First-principles data

We ran rev-vdW-DF2 on monoclinic BaOCl (space group C2/m) and found that its reciprocal of the direction-averaged inverse hole effective mass is 5.588 mₑ.

We ran B1WC on monoclinic SrMgAsO4F (space group C2/c) and found that its calculated bandgap is 5.86 eV.

When cubic ZrCo3B (space group Pm-3m) is calculated with DFT-LDA, the volume is 10.9 Å3/atom.

When tetragonal Fe2SiGe (space group P4/mmm) is calculated with vdW-DF2, the volume is 12.2 Å3/atom.

We ran r²SCAN on rhombohedral MgRh5 (space group R32) (at 3 GPa) and found that its volume is 13.8 Å3/atom.

When monoclinic InAlSe2 (space group Cc) is calculated with GGA-PBEsol, the formation energy per atom is -0.60 eV atom⁻¹.

When Zr3Zn (space group Pmmm) is calculated with HSE, the density of electronic states g(E) within roughly 0.2 eV on either side of the Fermi level is 0.828 states/eV per atom, the Voigt–Reuss–Hill shear modulus is 25.78 GPa, the modulus of elasticity (Hill average) is 70.27 GPa, the Poisson's ratio (Voigt–Reuss–Hill average) is 0.363, the isotropic aggregate VP is 4.201 km s⁻¹ and the shear sound speed (polycrystalline) is 1.950 km s⁻¹.

We ran PET-OMAD-S (machine-learned potential) on SrCaMgAsSb (space group Cmc21) and found that its Voigt–Reuss–Hill shear modulus is 24.75 GPa, its modulus of elasticity (Hill average) is 61.02 GPa, its Poisson's ratio (Voigt–Reuss–Hill average) is 0.233, its isotropic aggregate VP is 4.200 km s⁻¹, its shear sound speed (polycrystalline) is 2.478 km s⁻¹ and its elastic Debye temperature θD is 266.9 K.